DFT results

At the transition-state theory on rev-vdW-DF2//r2SCAN+rVV10 (no better than guessing on published processes) level, the initial uptake of Si2Cl6 with no inhibitor on bare Cu(111) vs. methylated amorphous SiO2 standing in for SiOCH, σ(Si-CH3) = 2.8 nm⁻², σ(OH) = 1.4 nm⁻² (precursor pressure at the surface 10 Pa) (remark: this method missed its lab check on sticking probabilities; first steps on ideal surfaces, not a film's selectivity; one patch of a glass that a learned potential made; the limits are for a further step that takes 1 s or no time; the slab may have a lower form; this approach missed its lab check on selectivity; uptake on Cu(111) may be too low) shows a lower limit of the common logarithm of the Cu(111)-to-SiOCH uptake-rate ratio at 550 °C of 0.0 and an upper limit of the log10 uptake-rate ratio Cu(111)/SiOCH at 550 °C of 1.9.